Calculated properties

Compound	Space group	Case	Method	Remark	Energy of substitution [eV]
wurtzite InN	P63mc	Mn substituting for In, 1 in 18	r²SCAN	-	0.26
Ge2Sb4Se3Te5	Cm, no. 8	P(Se) center (next to 3 Sb), 1 in 9	HSE06	doubtful: it includes the strain energy of another functional's geometry	0.97
Ga6Ge5	R-3c, no. 167	Al(Ga) center, 1 in 36	LDA	doubtful: it includes the strain energy of another functional's geometry	-0.03
La3Pd2Ni7	C2/m, no. 12	Co(Pd) center, 1 in 6	PBEsol	-	1.24
Sr3FeN3	P63/m, no. 176	Bi(Sr) center, 1 in 12	PBEsol	-	2.32
AuCu2AlS4	I-42m, no. 121	Zn(Al) center, 1 in 4	AM05	doubtful: it includes the strain energy of another functional's geometry	1.59
TiAu4	C2/m, no. 12	Sn(Au) center, 1 in 24	PBEsol	-	1.13
CaGe2O5	P-1	Rh substituting for Ge (site 1 of 3), 1 in 8	PBEsol	doubtful: two programs disagree under PBEsol	3.35
Sc5As4S	I4/m, no. 87	Sn(As) center, 1 in 16	PBEsol	-	2.17
KZnSb	P-6m2	In substituting for Zn, 1 in 8	r²SCAN	-	0.79
CaRh2GaSi	I4mm, no. 107	Sn(Ga) center, 1 in 5	SevenNet-0 (machine-learned potential)	-	0.16
pyrite-type PdSe2	-	In(Pd) center, 1 in 8	WC	doubtful	0.31
Ti2TaMn	P4/mmm, no. 123	Zr(Ti) center, 1 in 16	HSE06	-	0.67
YScAl4	F-43m, no. 216	Mg(Sc) center, 1 in 8	AM05	doubtful: it includes the strain energy of another functional's geometry	1.42
cubic Lu2Ge2O7	-	Al(Ge) center, 1 in 8	r2SCAN+D3(BJ)-ATM+SOC	-	-1.45
SrRhAuGa2	Cmme	Pd substituting for Rh, 1 in 6	N12	doubtful: it includes the strain energy of another functional's geometry	-0.04
Sn2Ge7Si7	Pm, no. 6	Pb(Sn) center (next to 3 Ge and 1 Si), 1 in 4	PBEsol+SOC	doubtful: it includes the strain energy of another functional's geometry	0.78
TiWCr2N2	P4mm, no. 99	S(N) center (next to 1 Cr, 1 Ti and 4 W), 1 in 8	r²SCAN	-	3.88
La3Ir8In	Cm, no. 8	Ag(Ir) center (site 2 of 4), 1 in 24	r²SCAN	-	0.47
MgH4O2I2	C2/m	S substituting for I, 1 in 6	PBEsol	-	2.30
TiTa2WN4	P3m1, no. 156	Pb(Ta) center (site 1 of 2), 1 in 8	r2SCAN+SOC	-	7.17
CoPt7	Fm-3m	Ir substituting for Co, 1 in 4	PBEsol	-	0.85
KTaO3	Pm-3m, no. 221	Cl(O) center, 1 in 24	PBEsol	doubtful	3.96
Ni2Sn2Sb	P-1, no. 2	As(Sb) center, 1 in 6	LDA	doubtful: it includes the strain energy of another functional's geometry	-0.07
TaPd	P4/nmm	Be substituting for Pd, 1 in 16	PBEsol	-	1.15
Y3Ru2Au	P4/mmm	Cd substituting for Au, 1 in 4	HSE06	doubtful: it includes the strain energy of another functional's geometry	1.04
Ga6NP3As2	Pm, no. 6	Zn(Ga) center (site 5 of 6), 1 in 12	SevenNet-0 (machine-learned potential)	-	0.03
HfSiC2	P-4m2, no. 115	Sb(Si) center, 1 in 8	r²SCAN	-	2.23
TiMoSi	Pnma, no. 62	Pt(Mo) center, 1 in 8	r2SCAN+D3(BJ)-ATM+SOC	doubtful: it includes the strain energy of another functional's geometry	-0.17
MnAl12	Im-3, no. 204	Re(Mn) center, 1 in 4	PET-OMat-S (machine-learned potential)	-	-0.41
SrCu2O3	Cmmm	F substituting for O (3-fold site), 1 in 18	PBEsol	-	-0.92
Ag6ZnGa	P4/mmm	Ge substituting for Ga, 1 in 4	PET-OMAD-S (machine-learned potential)	-	0.44